Simulation summary

Task: estimate the PET-MAD-S 1.6+D3(BJ) (machine-learned potential) result for WSSe [R3m].
Answer: volume per atom 19.1 A^3/atom

Q: What does SCAN give for trigonal AlSiO<sub>3</sub> [P-31m] (remark: doubtful: it includes the strain energy of another functional's geometry)?
A: The enthalpy of formation is -3.03 eV/atom.

Q: What does EAM (force field) give for orthorhombic W<sub>5</sub>Co [Cmmm]?
A: The volume per atom is 15.4 A^3/atom.

Q: What does DFT (PBEsol) give for Ca2Zn3S3Te2 [R3m]?
A: The enthalpy of formation is -1.01 eV/atom.